Simulation summary

Ti3O3N2 in Cmcm
functional: r²SCAN
remark: without LO-TO splitting
ω_max(Γ): 742 cm^-1

Y2ScN3 in P-3m1
functional: r²SCAN
remark: without LO-TO splitting
ω_max(Γ): 604 cm^-1